Calculated properties

Task: estimate the DFT (r2SCAN) result for Zn3TeS2 (Cc) (at 600 K).
Answer: phonon frequency below which 50% of the heat is carried for a grain size of 100 nm 49 cm^-1 and phonon frequency below which 90% of the heat is carried for a grain size of 100 nm 110 cm^-1

Q: What does DFT (r2SCAN) give for ZrPN3 (#15) (at 300 K)?
A: The phonon frequency below which 50% of the heat is carried for a grain size of 100 nm is 122 cm^-1 and the phonon frequency below which 90% of the heat is carried for a grain size of 100 nm is 414 cm^-1.